Computed values

## amorphous HfO₂ sandwiched between TiN(001) electrodes with 5.2 additional O atoms/nm², Si on Hf's site (3.1 Å into the amorphous HfO2 from the electrode's outer plane; nearest its centre are Si at 0.0 Å, O at 1.7 Å and O at 1.7 Å) in a stack
PBEsol on r2SCAN geometries results
remark: atoms' shifts narrowly missed their lab check; one small model of the interface; the stack has a lower, rebuilt form
defect-induced initial-state ΔEB(N 1s) for one atom at a distance of 3.5 Å from the defect center: -0.22 eV
defect-induced initial-state ΔEB(Hf 4f) for one atom at a distance of 3.5 Å from the defect center: 0.25 eV
defect-induced initial-state ΔEB(O 1s) for one atom at a distance of 3.6 Å from the defect center: 0.07 eV

## SiO2 on Si3N4 (model 2), Si dangling bond (backed by three N) (charge 0; spin moment 1 μB; 2.3 Å into the amorphous Si3N4 from the interface; nearest its centre are Si at 0.0 Å, N at 1.7 Å and N at 1.8 Å) in a stack
PBEsol on HSE06 geometries results
remark: atoms' shifts narrowly missed their lab check; one small model of the interface
defect-induced initial-state ΔEB(N 1s) for one atom at a distance of 3.7 Å from the defect center: 0.02 eV

## Si₃N₄/Si(001), N dangling bond (backed by two Si) with O in place of the N (charge 0; 0.6 Å into the amorphous Si3N4 from the interface; nearest its centre are O at 0.0 Å, Si at 1.6 Å and Si at 1.6 Å) in a stack
PBEsol on HSE06 geometries results
remark: atoms' shifts narrowly missed their lab check; one small model of the interface
change in N 1s binding energy on introducing the defect (initial-state model, 2-atom average at 2.8 Å from the defect centre): 0.07 eV
defect-induced initial-state ΔEB(Si 2p) for one atom at a distance of 2.8 Å from the defect center: -0.09 eV
defect-induced initial-state ΔEB(Si 2p) for one atom at a distance of 3.1 Å from the defect center: -0.09 eV
change in Si 2p binding energy on introducing the defect (initial-state model, 2-atom average at 3.3 Å from the defect centre): 0.01 eV
change in Si 2p binding energy on introducing the defect (initial-state model, 2-atom average at 3.4 Å from the defect centre): 0.00 eV
defect-induced initial-state ΔEB(Si 2p) for one atom at a distance of 3.5 Å from the defect center: 0.05 eV